Calculated properties

## Heusler VRu₂Si, under 10 GPa
PBEsol results
remark: not the ground state
total magnetic moment per atom: 0.18 μB/atom